| crystal | space group | method | result |
|---|---|---|---|
| TmRu$_{4}$B$_{4}$ | I4$_{1}$/acd, #142 | r²SCAN | mean ε2 over 800–2500 nm (interband only, no Drude term) 29 |
| MnGeO$_{2}$ | P2$_{1}$, #4 | HSE | theoretical smallest direct gap 2.68 eV |
| La$_{2}$Ni$_{3}$ZnAs$_{4}$ | P$\bar{4}$m2, #115 | r²SCAN | mean ε2 over 800–2500 nm (interband only, no Drude term) 28 |
| Sr3Zn4In2 | C2/m | r²SCAN | G 22.0 GPa; Young's modulus E 55.5 GPa; Poisson coefficient 0.26; D$_{calc}$ 5.29 g/cc; inverse volume compressibility 37.4 GPa; A$_{U}$ 0.76 |
| Li$_{4}$Ga | R$\bar{3}$m, #166 | r²SCAN | ħω_p 4.87 eV; √⟨v_F²⟩ 6.80 ×10⁵ m/s; interconnect figure of merit ρλ 15.4 ×10⁻¹⁶ Ω m²; smallest principal plasma frequency 3.21 eV; largest principal value of ω$_{p}$ 5.51 eV; product of resistivity and electron mean free path along the most favourable axis 12.6 ×10⁻¹⁶ Ω m² |
| NaMg2RhH8 | P-3m1 | r2SCAN shifted to the HSE06 gap | long-wavelength index of refraction 1.93; optical permittivity ε$_{opt}$ 3.74; 589 nm refractive index 2.00; Δn (long-wavelength limit) 0.085; refractive-index anisotropy at 589 nm 0.090; V$_{d}$ 20 |
| Rb$_{2}$Al$_{2}$O(OH)$_{6}$ | Aea2, #41 | r²SCAN | distance to the convex hull 0.0 meV per atom; E$_{coh}$ per atom 4.41 eV per atom; D$_{calc}$ 2.82 g/cc |
| La2CuAl6Si4 | R-3m | r²SCAN | ΔH$_{f}$ -0.41 eV per atom |
| SrPt$_{2}$In$_{2}$ | P2$_{1}$/m, #11 | r²SCAN | mean Bader effective charge Q$_{B}$ of Sr 1.46 e; mean Bader effective charge Q$_{B}$ of Pt -1.25 e; mean Bader effective charge Q$_{B}$ of In 0.52 e |
| AlHf$_{4}$N$_{2}$S | P$\bar{6}$m2, #187 | r²SCAN | N quadrupolar coupling constant C$_{Q}$ (absolute value) 0.022 MHz; max. NQR freq. (N) 0.016 MHz; V$_{zz}$ at the S nucleus 5.67 ×10²¹ V/m²; asymmetry parameter of the electric field gradient at S 0.00; S quadrupolar coupling constant C$_{Q}$ (absolute value) 9.52 MHz; max. NQR freq. (S) 4.76 MHz |
| TiRu$_{5}$Ga$_{4}$ | P4/mmm, #123 | r²SCAN | N(E$_{F}$) 0.72 per eV per atom |
| BaSr | Cmmm | r²SCAN | CIE L* 79; a* -2; color parameter b* 6; C*$_{ab}$ 6 |
| Ca$_{3}$Pt$_{4}$Ga$_{7}$ | C2/m, #12 | r²SCAN | intensity reflection coefficient at 450 nm 58 %; intensity reflection coefficient at 550 nm 64 %; intensity reflection coefficient at 633 nm 66 %; intensity reflection coefficient at 650 nm 66 % |
| C$_{6}$H$_{14}$N$_{2}$O$_{2}$Si | P$\bar{1}$, #2 | r2SCAN+rVV10 | energy offset between the first and second valence bands 0.10 eV |
| Ce3Pb5Sn2 | Cmmm | r²SCAN | saturation magnetic polarisation J$_{s}$ 0.046 T; spin polarization of the density of states at the Fermi level 1 % |
| double perovskite Y2NiRuO6 | - | r2SCAN+U shifted to the HSE06 gap | refractive index at 589 nm in a direction 5° from the a axis 2.23; index of refraction along b at a wavelength of 589 nm 2.61; refractive index at 589 nm approximately along c* 2.94 |